Calculations on TiGeO4 (F-43m) with PBE0 yield a theoretical VBM–CBM gap of 6.6 eV.